DFT results

According to r2SCAN+rVV10, the SnS₂(0001) [P3̄m1]/LaCuO₂(011̄2) [R3̄m] interface has a W_sep of 0.50 J/m2, a shortest interfacial contact distance of 3.26 angstrom and an interface dipole of 1.23 eV.